DFT results

Lu<sub>2</sub>O<sub>6</sub>U in #71
functional: derived from AMSET without the carriers' screening of phonons (r2SCAN's bands fitted to HSE06's, with spin-orbit coupling), and from the phonons' Boltzmann equation (r2SCAN)
peak n-type ZT at 900 K with the lattice thermal conductivity scaled from 300 K: 0.0761

orthorhombic LaYO3 in Pnma
functional: HSE06
calculated band gap E<sub>g</sub>: 6.31 eV

Li<sub>8</sub>O<sub>6</sub>Si in #185
functional: HSE06
calculated smallest valence-to-conduction band separation at the same k-point: 6.50 eV

Cd<sub>2</sub>CuSc in #139
functional: r²SCAN
heat of formation: -0.21 eV per atom

MgSiSr in #62
functional: G0W0@r2SCAN
hole Fermi-surface complexity factor from one-shot GW: 1.6
G0W0 hole effective mass along the lightest direction: 0.31 m₀
G₀W₀ quasiparticle hole mass in the direction of largest mass: 0.56 m₀
assured G₀W₀ valence-band complexity factor: 1.6
assured DOS mass m<sub>d</sub>* for holes from G₀W₀: 0.60 m₀

Bi<sub>2</sub>S<sub>5</sub>Sr<sub>2</sub> in #164
functional: vdW-DF-cx
magnetization M: 0.00 μ_B/atom

BiMn2O5 in Pbam
functional: r²SCAN
shear modulus: 75 GPa
elastic modulus: 192 GPa

breyite (CaSiO3) in P-1
functional: r2SCAN, of the electrons alone, at long wavelengths
birefringence magnitude: 0.030
optical refractive index: 1.674
experimental value: size of the birefringence 0.0135 (wollastonite, single crystal, average value for the natural mineral), refractive index 1.61 (β, wollastonite)

MgZn2Se3 in Cc
functional: r2SCAN's bands fitted to HSE06's (with spin-orbit coupling)
band gap used in the calculation (HSE06 with spin-orbit coupling): 2.65 eV

La2Rh2Sn in P4/mbm
functional: r2SCAN, from the Fermi surface
directionally averaged Drude plasma energy: 3.46 eV

HfO<sub>4</sub>Sn(010) surface in #65
functional: r²SCAN
surface energy: 1.40 J/m2

Sr2Ga2TaSbO10 in P-1
functional: r²SCAN
magnetization M: 0.00 μ_B/atom

AlInS<sub>2</sub>Se in #169
functional: r2SCAN+rVV10
shear modulus: 19 GPa
elastic modulus: 49 GPa

CaO<sub>8</sub>V<sub>3</sub> in #11
functional: HSE06, on the structure from r2SCAN+U, of the electrons alone, at long wavelengths
optical refractive index: 2.109
birefringence magnitude: 0.330

Ti5VFe4 in P4/mmm, (105) surface
functional: r²SCAN
workfunction: 4.46 eV

Ir<sub>5</sub>MgSc<sub>6</sub>(101) surface in #71
functional: r²SCAN
workfunction: 3.45 eV